DFT results

At the hybrid DFT (HSE06) level, orthorhombic Au2GeSe3 (Cmc21) shows a calculated direct band gap of 1.773 eV.
At the r2SCAN+D3(BJ) level, orthorhombic C2N2S3 (Pnma) (at a pressure of 2 GPa) shows a calculated direct band gap of 2.691 eV.
At the hybrid DFT (HSE06) level, SrSiO3 (Pm-3m) (-1.5% biaxial strain in the (001) plane, other dimensions held) shows a calculated direct band gap of 5.927 eV, a hole eff. mass (directional harmonic avg.) of 0.864 m_e, an energy relative to the unstrained structure of 8.006 meV per atom and a ⟨σ∥⟩ (tension positive) of -8.577 GPa.
According to r2SCANh, rhombohedral HfLu2SrO6 (R-3) ((0001) plane strained biaxially by +2%) has a calculated direct band gap of 5.065 eV.
According to r2SCAN+D3(BJ), trigonal Sc2H2IBr3 (P3m1) has a calculated direct band gap of 2.459 eV.
At the DFT-LDA level, monoclinic C2H4N2O2 (P21/c) shows a calculated direct band gap of 3.635 eV.
At the hybrid DFT (HSE06) level, tetragonal InNa2BS4 (I-4) shows a calculated direct band gap of 3.691 eV.
At the DFT (PBEsol) level, Li5PS4Cl2 (Amm2) (-4.5% uniaxial strain along [010]) shows a calculated direct band gap of 2.542 eV.